Simulation summary

formula	space group	case	method	remark	energy of formation [eV]
ordered PbS0.25Se0.75	Pmm2, orthorhombic	neutral sulfur self-interstitial, 32-site supercell, all Δμ = 0 relative to the elemental phases	MS-PBEl	doubtful: it includes the strain energy of another functional's geometry	1.63
HfFePd6	P4/mmm, tetragonal	neutral iron-on-palladium antisite (next to 4 Hf and 8 Pd), 32-site supercell, all Δμ = 0 relative to the elemental phases	r2SCAN	-	1.19